Simulation summary

PET-MAD-S 1.6 (machine-learned potential) predicts that Ti2ZnGa5 in Cmmm, #65 has a lowest zone-center optical phonon frequency (negative if imaginary) of 53.56 cm-1.